crystal & space group & method & remark & result \\
\hline
MnScN$_{2}$ & P2$_{1}$/c & r²SCAN & - & maximum local magnetic moment 3.28 Bohr magnetons; J$_{s}$ 0.00 T; FM stabilisation energy against the most favourable competing order -58.9 meV per magnetic atom \\
V2GaSn & P-1 & r²SCAN & - & maximum local magnetic moment 1.76 Bohr magnetons; J$_{s}$ 0.00 T; absolute value of the spin polarization at E$_{F}$ 0.00 % \\
Ni$_{9}$Ge & P4/mmm & r²SCAN & the magnetic order is undecided & maximum local magnetic moment 0.86 Bohr magnetons; J$_{s}$ 0.55 T; absolute value of the spin polarization at E$_{F}$ 63 %; FM stabilisation energy against the most favourable competing order 1 meV per magnetic atom \\
LuCr2Ga4 & I4/mmm & PBEsol & the magnetic order is undecided & maximum local magnetic moment 0.19 Bohr magnetons; J$_{s}$ 0.04 T; absolute value of the spin polarization at E$_{F}$ 2 %; FM stabilisation energy against the most favourable competing order 1 meV per magnetic atom \\
Ba$_{6}$Hf$_{3}$TaMoTcO$_{18}$ & Pm & r²SCAN & - & maximum local magnetic moment 1.62 Bohr magnetons; J$_{s}$ 0.00 T; FM stabilisation energy against the most favourable competing order -77.9 meV per magnetic atom \\
CaYAl$_{2}$Ta$_{4}$O$_{12}$ & Pmmm & r2SCANh & - & maximum local magnetic moment 0.12 Bohr magnetons; J$_{s}$ 0.01 T \\
WMn & Pm$\bar{3}$m & r²SCAN & - & maximum local magnetic moment 2.24 Bohr magnetons; J$_{s}$ 0.56 T; absolute value of the spin polarization at E$_{F}$ 62 %; FM stabilisation energy against the most favourable competing order 38.3 meV per magnetic atom \\
Ag2 Cu1 O4 Sb1 & P$\bar{1}$, triclinic & r2SCAN+rVV10 & - & maximum local magnetic moment 0.94 Bohr magnetons; J$_{s}$ 0.00 T; absolute value of the spin polarization at E$_{F}$ 0.00 %; FM stabilisation energy against the most favourable competing order -22 meV per magnetic atom \\
Fe$_{3}$Co$_{3}$Rh$_{2}$ & Cm & r²SCAN & - & maximum local magnetic moment 3.10 Bohr magnetons; J$_{s}$ 1.99 T; absolute value of the spin polarization at E$_{F}$ 67 %; FM stabilisation energy against the most favourable competing order 141.1 meV per magnetic atom \\
Zn$_{2}$Ni$_{2}$O$_{3}$(O$_{2}$) & P6$_{3}$/mmc & r2SCAN+U & - & maximum local magnetic moment 1.65 Bohr magnetons; J$_{s}$ 0.00 T; FM stabilisation energy against the most favourable competing order -13 meV per magnetic atom \\
V$_{2}$FeIr & P4$_{2}$/mmc & r²SCAN & the magnetic order is undecided & maximum local magnetic moment 2.92 Bohr magnetons; J$_{s}$ 0.64 T; absolute value of the spin polarization at E$_{F}$ 19 %; FM stabilisation energy against the most favourable competing order 2 meV per magnetic atom \\
Lu2Co15Ru2 & R-3m & PBEsol & - & maximum local magnetic moment 1.61 Bohr magnetons; J$_{s}$ 1.15 T; absolute value of the spin polarization at E$_{F}$ 44 %; FM stabilisation energy against the most favourable competing order 74 meV per magnetic atom \\
Fe4Mo3O14 & P42/mcm & r2SCAN+U & - & maximum local magnetic moment 3.92 Bohr magnetons; J$_{s}$ 0.00 T; FM stabilisation energy against the most favourable competing order -149 meV per magnetic atom \\
Fe9F29 & P63/m & r2SCAN+U & - & maximum local magnetic moment 4.08 Bohr magnetons; J$_{s}$ 0.12 T; FM stabilisation energy against the most favourable competing order -130 meV per magnetic atom \\
V$_{3}$(PO$_{4}$)$_{2}$ & C2/m & r2SCAN+U & - & maximum local magnetic moment 2.23 Bohr magnetons; J$_{s}$ 0.00 T; FM stabilisation energy against the most favourable competing order -255.1 meV per magnetic atom \\
Ti5As2 & P21/m & r2SCAN+rVV10 & - & maximum local magnetic moment 0.42 Bohr magnetons; J$_{s}$ 0.00 T; absolute value of the spin polarization at E$_{F}$ 0.00 % \\
Co$_{3}$TaO$_{6}$ & R3 & r2SCAN+U & - & maximum local magnetic moment 2.58 Bohr magnetons; J$_{s}$ 0.00 T; FM stabilisation energy against the most favourable competing order -9 meV per magnetic atom \\
Mg$_{7}$Ni$_{2}$Mn$_{7}$O$_{16}$ & P$\bar{4}$2m & r2SCAN+U & - & maximum local magnetic moment 4.19 Bohr magnetons; J$_{s}$ 0.04 T; FM stabilisation energy against the most favourable competing order -56 meV per magnetic atom \\
VMnC & Pna2$_{1}$ & r²SCAN & - & maximum local magnetic moment 2.34 Bohr magnetons; J$_{s}$ 0.61 T; absolute value of the spin polarization at E$_{F}$ 10 %; FM stabilisation energy against the most favourable competing order 19 meV per magnetic atom \\
Li$_{3}$Ni$_{2}$N$_{2}$ & Pmm2 & r²SCAN & - & maximum local magnetic moment 0.49 Bohr magnetons; J$_{s}$ 0.01 T; absolute value of the spin polarization at E$_{F}$ 1 %; FM stabilisation energy against the most favourable competing order -6 meV per magnetic atom \\
CoSnO$_{3}$ & R3c & r²SCAN & - & maximum local magnetic moment 2.50 Bohr magnetons; J$_{s}$ 0.00 T; FM stabilisation energy against the most favourable competing order -30 meV per magnetic atom \\
Bi2CoSnO6 & R-3m & r2SCAN+U+rVV10 & - & maximum local magnetic moment 2.60 Bohr magnetons; J$_{s}$ 0.00 T; FM stabilisation energy against the most favourable competing order -17 meV per magnetic atom \\
TaMo2O6 & P42nm & HSE06 & - & maximum local magnetic moment 1.56 Bohr magnetons; J$_{s}$ 0.00 T \\
K$_{4}$FeTe$_{3}$ & P1 & HSE06 & the magnetic order is undecided & maximum local magnetic moment 3.49 Bohr magnetons; J$_{s}$ 0.08 T; FM stabilisation energy against the most favourable competing order -35 meV per magnetic atom \\